compound & space group & functional & remark & CBM effective mass [m_0] \\
\hline
monoclinic Cu₂NaPSSe₃ & Cm & PBEsol & - & 0.17 \\
YWN3 & Pm & r2SCAN & - & 0.38 \\
orthorhombic Li₂Se₃Si & Imm2 & HSE06 & - & 0.38 \\
orthorhombic Hg₂S₂Te₃Zn₃ & Imm2 & HSE06 & - & 0.09 \\
NaInS2 & P3m1 & PBEsol & - & 0.20 \\
Ba2HfSe4 & I4/mmm & PBEsol & doubtful & 0.19 \\
trigonal PtS₃Se₃Sn₂ & P3m1 & r2SCAN+D3(BJ) & - & 0.43 \\
monoclinic AsP₅ & Cm & rVV10 & doubtful: the gap is so narrow that the bands may be inverted & 0.38 \\
cubic AlBr₆Cs₂Na & Fm3̄m & TM & - & 0.36 \\
CaMg2Sb2 & C2/m & PBEsol & doubtful & 0.29 \\
monoclinic Pb₂SeSn₂Te₃ & Cm & r2SCAN & - & 0.14 \\
cubic PtRb₂ & Fm3̄m & TASK & - & 0.81 \\
rhombohedral Mg₃Te₇Zn₄ & R3m & r2SCAN+D3(BJ) & - & 0.14 \\
rhombohedral LiO₆PbScSn & R3 & LDA & - & 0.45 \\
rhombohedral NaOSY & R3̄m & r2SCAN & - & 0.43 \\
rhombohedral O₅Pt₃S & R3 & TASK & - & 1.11 \\
triclinic BrCl₇Mo₂O₂ & P1 & r2SCAN+rVV10 & - & 1.76 \\
rhombohedral AlB₂GaN₄ & R3m & rev-vdW-DF2 & - & 0.42 \\
trigonal SSe₇SnZr₃ & P3m1 & rVV10 & - & 0.49 \\
monoclinic InN₂Sc & P2/m & SCAN & - & 0.42 \\
monoclinic AuClCsI & Cm & PBEsol & - & 0.64 \\
KNa2ZnH5 & Immm & PBEsol & - & 0.35 \\
cubic GeHfIrLi & F4̄3m & mTASK & - & 0.45 \\
Pt4SeS3 & I-42m & r2SCAN & - & 0.96 \\